{"formula": "amorphous In-Ga-Zn oxide (In:Ga:Zn = 2:1:1)", "case": "O atom (bonded to 2 In and 2 Ga; 3.39 Å from the defect) at an O vacancy holding one H (charge +1; as H on metal; the missing O was bonded to 1 In, 1 Ga and 1 Zn; nearest metals Zn at 1.7 Å, In at 2.1 Å, Ga at 2.5 Å, Ga at 3.0 Å and Zn at 3.6 Å)", "xc": "r²SCAN", "remark": "such values missed their lab check; a learned potential made the glass; includes a lasting rearrangement of the glass", "quadrupole coupling C_Q of ¹⁷O [MHz]": -2.99, "field-gradient asymmetry η": 0.57}
{"formula": "InGaZnO4 (amorphous)", "case": "O atom (bonded to 1 In, 1 Ga and 2 Zn at 1.83 to 2.28 Å), quenched sample no. 2, free of defects", "xc": "LAK on r²SCAN geometries", "remark": "such values missed their lab check; a learned potential made the glass", "quadrupole coupling C_Q of ¹⁷O [MHz]": 1.87}
{"formula": "amorphous 2:2:1 indium-gallium-zinc oxide", "case": "O atom (bonded to 2 In and 1 Ga; 1.91 Å from the defect) at interstitial H (charge +1; as a hydroxyl; nearest metals In at 2.6 Å, Ga at 2.6 Å, In at 2.7 Å, Ga at 2.7 Å and Ga at 3.0 Å)", "xc": "LAK on r²SCAN geometries", "remark": "such values missed their lab check; a learned potential made the glass", "quadrupole coupling C_Q of ¹⁷O [MHz]": 3.05}
{"formula": "amorphous In-Ga-Zn oxide (In:Ga:Zn = 1:2:1)", "case": "O atom (bonded to 1 Ga and 2 Zn at 1.83 to 1.94 Å), defect-free, quenched sample 4", "xc": "r²SCAN", "remark": "such values missed their lab check; a learned potential made the glass", "quadrupole coupling C_Q of ¹⁷O [MHz]": 5.01, "field-gradient asymmetry η": 0.68}
{"formula": "amorphous In-Ga-Zn oxide (In:Ga:Zn = 5:1:6)", "case": "O atom (bonded to 2 In and 3 Zn; to 2 In and 2 Zn without the defect; 3.98 Å from the defect) at an O vacancy holding two H (charge +2; as one H on metal and a hydroxyl; the missing O was bonded to 1 In and 3 Zn; nearest metals Zn at 1.8 Å, In at 2.0 Å, Zn at 2.4 Å, Zn at 2.4 Å and In at 3.6 Å)", "xc": "HSE06 on r²SCAN geometries", "remark": "such values missed their lab check; a learned potential made the glass; includes a lasting rearrangement of the glass", "quadrupole coupling C_Q of ¹⁷O [MHz]": -3.03}
{"formula": "amorphous In-Ga-Zn oxide (In:Ga:Zn = 1:1:4)", "case": "O atom (bonded to 1 In and 2 Ga at 1.82 to 2.25 Å), defect-free, quenched sample 2", "xc": "r²SCAN", "remark": "such values missed their lab check; a learned potential made the glass", "quadrupole coupling C_Q of ¹⁷O [MHz]": 5.39, "field-gradient asymmetry η": 0.27}
{"formula": "amorphous indium gallium oxide with an atomic In:Ga ratio of 1:2", "case": "O atom (bonded to 3 Ga; 2.46 Å from the defect) at an O vacancy (charge 0; the missing O was bonded to 2 In and 2 Ga; nearest metals Ga at 1.8 Å, In at 1.8 Å, Ga at 2.2 Å, In at 2.8 Å and Ga at 3.5 Å)", "xc": "LAK on r²SCAN geometries", "remark": "such values missed their lab check; a learned potential made the glass; includes a lasting rearrangement of the glass", "quadrupole coupling C_Q of ¹⁷O [MHz]": 3.15}
{"formula": "Ga2O3 (amorphous)", "case": "O atom (bonded to 3 Ga; 3.45 Å from the defect) at an O vacancy holding one H (charge +1; as H on metal; the missing O was bonded to 3 Ga; nearest metals Ga at 1.9 Å, Ga at 2.2 Å, Ga at 2.3 Å, Ga at 3.3 Å and Ga at 3.7 Å)", "xc": "HSE06 on r²SCAN geometries", "remark": "such values missed their lab check; a learned potential made the glass", "quadrupole coupling C_Q of ¹⁷O [MHz]": 6.60}
{"formula": "amorphous 1:3:2 indium-gallium-zinc oxide", "case": "O atom (bonded to 3 Ga; 3.54 Å from the defect) at interstitial H (charge -1; as H on metal; nearest metals Ga at 1.6 Å, Zn at 1.8 Å, Ga at 3.0 Å, Ga at 3.3 Å and Zn at 3.4 Å)", "xc": "r²SCAN", "remark": "such values missed their lab check; a learned potential made the glass; usually not the lowest form at this charge", "quadrupole coupling C_Q of ¹⁷O [MHz]": 5.08, "field-gradient asymmetry η": 0.58}
{"formula": "amorphous Ga-Zn oxide (Ga:Zn = 1:1)", "case": "O atom (bonded to 1 Ga and 3 Zn; 3.39 Å from the defect) at interstitial H (charge -1; as H on metal; nearest metals Zn at 1.6 Å, Ga at 2.6 Å, Zn at 2.6 Å, Zn at 3.0 Å and Ga at 3.1 Å)", "xc": "r²SCAN", "remark": "such values missed their lab check; a learned potential made the glass; usually not the lowest form at this charge; the sign means little, as η is near 1", "quadrupole coupling C_Q of ¹⁷O [MHz]": 2.34, "field-gradient asymmetry η": 0.96}
{"formula": "amorphous In-Ga oxide (In:Ga = 1:1)", "case": "O atom (bonded to 1 In and 3 Ga; 3.75 Å from the defect) at interstitial H (charge +1; as a hydroxyl; nearest metals In at 2.7 Å, In at 2.7 Å, In at 2.7 Å, Ga at 3.0 Å and In at 3.3 Å)", "xc": "LAK on r²SCAN geometries", "remark": "such values missed their lab check; a learned potential made the glass", "quadrupole coupling C_Q of ¹⁷O [MHz]": -3.25}
{"formula": "In2O3 (amorphous)", "case": "O atom (bonded to 4 In; to 3 In without the defect; 3.97 Å from the defect) at interstitial H (charge -1; as a hydroxyl; nearest metals In at 2.6 Å, In at 2.7 Å, In at 2.8 Å, In at 2.8 Å and In at 3.1 Å)", "xc": "HSE06 on r²SCAN geometries", "remark": "such values missed their lab check; a learned potential made the glass; it may ionize in a larger cell; metals trap two of the electrons, and in HSE06 such forms are almost never as stable as charge +1; includes a lasting rearrangement of the glass", "quadrupole coupling C_Q of ¹⁷O [MHz]": 1.54}